hybrid DFT (HSE06) run on rubidium iron sulfide Rb4Fe2S5 [P-1], neutral Cu interstitial, 44 atoms per supercell, pure elements as reference (remark: not the ground state; doubtful: it includes the strain energy of another functional's geometry) finished: formation enthalpy = -1.37 eV
DFT (r2SCAN) run on intermetallic Rh4Cu5 [I4/mmm], neutral N interstitial, 27-atom supercell, Rh-rich conditions finished: formation enthalpy = 1.10 eV
hybrid DFT (HSE06) run on CsSnGaF6 [P1], neutral F vacancy (site 6 of 6), 27-atom cell, from the pure elements (remark: doubtful: it includes the strain energy of another functional's geometry) finished: formation enthalpy = 5.36 eV
OFR2 run on intermetallic AgCuAl4 [P3m1], neutral antisite Al on the Cu sublattice, 24 atoms per supercell, pure elements as reference (remark: doubtful) finished: formation enthalpy = -0.30 eV
hybrid DFT (HSE06) run on NiAl (nickel monoaluminide) [I4_1/amd], neutral Al-site vacancy, 36-atom supercell, Ni-rich conditions (remark: doubtful: it includes the strain energy of another functional's geometry) finished: formation enthalpy = 1.27 eV
GAM run on MgAs2O6 [P-31m], neutral As-site vacancy, 27 atoms per supercell, pure elements as reference (remark: doubtful: it includes the strain energy of another functional's geometry) finished: formation enthalpy = 10.62 eV
hybrid DFT (HSE06) run on hafnium tantalum tungsten silicide HfTaW2Si2 [Fmm2], neutral antisite Ta on the W sublattice, 36 atoms per supercell, pure elements as reference (remark: doubtful: it includes the strain energy of another functional's geometry) finished: formation enthalpy = -0.93 eV
optB88-vdW run on lanthanum iridium nickel phosphide La2Ir3NiP4 [P-4m2], neutral Ir-site vacancy (5-fold site), 40 atoms per supercell, pure elements as reference (remark: doubtful: it includes the strain energy of another functional's geometry) finished: formation enthalpy = 1.85 eV